Simulation summary

With r²SCAN, we obtain for KNaMn2Fe2As4 (Cmm2) (remark: doubtful: it includes the strain energy of another functional's geometry) a KMnFeAs$_{2}$–NaMnFeAs$_{2}$ mixing energy (Cmme endmembers as reference) of 9.989 meV/atom.